With optB88-vdW, we obtain for ZrWGe4 (space group P2) (+1.5% biaxial strain in the (001) plane) a DOS within ~0.4 eV of E_F of 0.374 states/eV per atom. Calculations on WMoN2 (space group P3m1) (-0.75% biaxial strain in the (0001) plane) with DFT-PBEsol yield a DOS within ~0.4 eV of E_F of 0.402 states/eV per atom. Calculations on ReMoSe4 (space group P21/m) with SCAN yield a DOS within ~0.4 eV of E_F of 0.294 states/eV per atom. With DFT-PBE, we obtain for MnNi2Si (space group P42/mmc) (remark: not the ground state; doubtful: the average over energy may be far from the value at the Fermi level itself, and can even change the other way) a DOS within ~0.4 eV of E_F of 0.688 states/eV per atom.